[DFT-HSE06] Ga2GeO5 (space group Cmcm), (010) surface, 9.8 Å film: theoretical smallest direct gap = 4.069 eV
[DFT-HSE06] CdGe2O5 (100) (space group P-1, no. 2), 9.7 Å film: theoretical smallest direct gap = 3.461 eV
[HISS] KNaPdS2 (010) (space group Cmc21, no. 36), 16.5 Å film: theoretical smallest direct gap = 2.254 eV
[DFT-r2SCAN] SrAgBi (110) (space group F-43m, no. 216), 5.0 Å film: theoretical smallest direct gap = 0.653 eV
[HSE12s+SOC] AgSbS (100) (space group Pnma, no. 62), 18.5 Å film: theoretical smallest direct gap = 1.238 eV
[DFT-PBEsol] ZrSnTe4 (110) (space group Imma, no. 74), 8.4 Å film (remark: doubtful: the gap is so narrow that the bands may be crossed or inverted): theoretical smallest direct gap = 0.025 eV
[DFT-r2SCAN] SrHgO2 (space group R-3m, no. 166): theoretical smallest direct gap = 3.292 eV
[r2SCAN+rVV10] high-pressure orthorhombic FeP4 (010), 10.1 Å film: theoretical smallest direct gap = 0.426 eV [lab value: bulk FeP4 (monoclinic, P21/c): band gap 0.32 eV (300 K, thermal gap, twice the resistivity activation energy, resistivity vs temperature)]
[DFT-HSE06] Bi3AsSe3 (space group P21/m): theoretical smallest direct gap = 0.906 eV
[r2SCAN-L] Sr3In2P4 (space group Pnnm, no. 58): theoretical smallest direct gap = 0.899 eV
[SCAN] Li4SrAs2 (11-20) (space group R-3m, no. 166), 4.4 Å film: theoretical smallest direct gap = 0.912 eV
[HISS] ScBr2I (space group C2/m, no. 12): theoretical smallest direct gap = 4.346 eV